We ran DFT-PBEsol on a thin (0001)-oriented layer of Mn₂Ga₂Sn (thickness t ≈ 15 Å (ordered-cell indices), Cd substitution at the outermost Ga sites) and found that its DOS near EF (about ±0.2 eV) is 0.660 states/eV per atom, its spin polarization around the Fermi energy is -7.52 % and its largest local spin magnetic moment μ_spin is 2.590 μ_B.